Simulation summary

Compound & Space group & Method & Result \\
\hline
C14H15NO5 & P1 & r2SCAN+rVV10 & m* of holes at 5° from the a-axis 4.8 m0 \\
hexagonal plutonium trihydride & P6_3/mmc & r²SCAN & valence-band hole effective mass within the ab plane 0.99 m0; mh* (∥ c) 8.1 m0 \\
BaAu2GeSe4 & I222 & r2SCAN+rVV10 & effective hole mass parallel to b 0.26 m0; mh* (∥ c) 0.45 m0; m*h,a 1.7 m0 \\
Cs2Sc2USe6 & C2/m & r2SCAN+rVV10 & m*h,a 3.6 m0; effective hole mass parallel to b 5.2 m0 \\
SrZnOSe & Cmc21 & r²SCAN & m*h,a 0.30 m0; effective hole mass parallel to b 1.4 m0; mh* (∥ c) 2.9 m0 \\
DyBi2O4I & P4/mmm & r²SCAN & valence-band hole effective mass within the ab plane 0.51 m0 \\
C4H6DyFO6 & C2/m & r2SCAN+rVV10 & effective hole mass along a direction tilted 17° from the c axis 6.2 m0; effective hole mass parallel to b 8.3 m0; m* of holes at 17° from the normal to (100) 24 m0 \\
ordered ZrI1.5Br1.5 & P-62m & r2SCAN+rVV10 & valence-band hole effective mass within the ab plane 8.1 m0; mh* (∥ c) 0.11 m0 \\
orpiment (arsenic(III) sulfide) & - & r2SCAN+rVV10 & effective hole mass along a direction tilted 3° from the c axis 0.55 m0; effective hole mass parallel to b 1.6 m0; m* of holes at 3° from the normal to (100) 6.0 m0 \\
Ca3SbTe & Cmce & r2SCAN+rVV10 & effective hole mass parallel to b 0.66 m0; m*h,a 0.91 m0; mh* (∥ c) 1.2 m0 \\
Zn2(O2)F4 & C2/m & r2SCAN+rVV10 & m*h,a 5.2 m0; effective hole mass parallel to b 15 m0 \\
Cs3La3HfS8 & R-3m & r2SCAN+rVV10 & valence-band hole effective mass within the ab plane 1.5 m0; mh* (∥ c) 4.9 m0 \\
La3CeO4Cl4 & Pmm2 & r2SCAN+U & m*h,a 14 m0 \\
Bi6CoO8(SO4)2 & C2 & r2SCAN+U & effective hole mass along a direction tilted 6° from the c axis 2.6 m0; m* of holes at 6° from the normal to (100) 14 m0 \\
C12H10O12Pb3 & C2/c & r2SCAN+rVV10 & mh* (∥ c) 12 m0; effective hole mass parallel to b 16 m0; mh* (⊥ bc plane) 32 m0 \\
cesium tetrachloroaurate(III) (CsAuCl4) & C2/c & r2SCAN+rVV10 & m* of holes at 11° from the normal to (100) 1.8 m0; effective hole mass parallel to b 3.1 m0; effective hole mass along a direction tilted 11° from the c axis 6.6 m0 \\